Calculated properties

According to the study of doping limits (r²SCAN+rVV10, against HSE06's band edges), rock-salt CaPo has an n-type doping limit (E_CBM − EF) of -0.90 eV and a p-type doping limit relative to the valence band maximum of -0.66 eV.